{"compound": "tetragonal LiIn3Sb2Te2", "space_group": "P-4m2, no. 115", "method": "HSE06", "calculated band gap [eV]": 0.89}
{"compound": "CsBaBr3", "space_group": "Pnma", "method": "r²SCAN", "volume [Å³ per atom]": 41.8}
{"compound": "orthorhombic Ca3Mn2O5", "space_group": "Immm, no. 71", "method": "HSE06", "net moment [μB per atom]": 0.68}
{"compound": "1T-TaSe2", "space_group": "P-3m1, no. 164", "system": "+2% uniaxial strain along [1-100]", "method": "r2SCAN+rVV10", "density of states within about 0.2 eV of the Fermi level [states/eV per atom]": 0.542, "mean Fermi velocity [10⁵ m/s]": 5.083, "energy relative to the unstrained cell [meV/atom]": 3.620, "uniaxial stress, positive in tension [GPa]": 2.465}
{"compound": "Cs2Cd2SSe2", "space_group": "C2/m", "method": "HSE06", "lattice constant a [Å]": 14.53, "lattice constant b [Å]": 4.452, "lattice constant c [Å]": 8.811, "density [g/cm³]": 4.702, "mean distance to the nearest neighbour [Å]": 2.810, "β of the conventional cell [°]": 122.5}
{"compound": "orthorhombic Ba2MgSe3", "space_group": "Immm, no. 71", "method": "r²SCAN", "volume [Å³ per atom]": 31.2}
{"compound": "tetragonal Pt2NiAl", "space_group": "P4/mmm, no. 123", "method": "r²SCAN", "density of states within about 0.2 eV of the Fermi level [states/eV per atom]": 0.857, "mean Fermi velocity [10⁵ m/s]": 2.983}
{"compound": "trigonal Hf2TiS6", "space_group": "P-3m1, no. 164", "method": "vdW-DF3-opt1", "energy of formation [eV per atom]": -1.65}